Simulation summary

According to r²SCAN+rVV10, monoclinic CsK5At6 in C2/m has an average Bader volume per Cs atom of 40.9 Å3, an average Bader volume per K atom of 23.9 Å3 and an average Bader volume per At atom of 69.9 Å3. According to r2SCAN, CaLa3Pt3 in R-3 has a R(450 nm) of 37 %, a R(550 nm) of 35 %, a R(633 nm) of 48 % and a R(650 nm) of 49 %. According to r2SCAN, cubic gadolinium aluminum oxide Gd3Al5O12 in Ia-3d has a G of 109 GPa, a tensile modulus of 273 GPa, a lateral contraction ratio ν of 0.25, a volumetric mass density of 5.98 g cm⁻³, an inverse volume compressibility of 185 GPa and a universal anisotropy index A^U of 0.00. Experimentally, it has a density of 5.97 g/cm³ (garnet, theoretical density from lattice constant). According to r²SCAN+U, rhombohedral CaNi2(PO4)2 in R-3 has a formation energy of -2.4 eV/atom. At the r²SCAN+rVV10 level, rhombohedral K3SbSe3S in R3c shows a magnitude of CQ(S) of 33.8 MHz and a highest pure quadrupole resonance frequency of sulfur of 16.9 MHz. According to r2SCAN, V2FePd5 in Pbam has a magnetic moment per atom of 0.1 μB/atom. At the r2SCAN level, Sc2HfGa9 in P4/mmm shows an average Bader volume per Sc atom of 11.2 Å3, an average Bader volume per Hf atom of 15.0 Å3 and an average Bader volume per Ga atom of 18.3 Å3. According to r2SCAN, monoclinic Pd6AgAu2 intermetallic in C2/m has a plasma energy ħω_p of 4.46 eV, an rms electron group velocity at EF of 3.54 ×10⁵ m/s, a bulk resistivity × electron mean free path of 11.0 ×10⁻¹⁶ Ω m², a plasma frequency along the direction where it is lowest of 4.00 eV, a maximum plasma frequency of 4.87 eV and a resistivity × MFP along the best axis of 8.26 ×10⁻¹⁶ Ω m².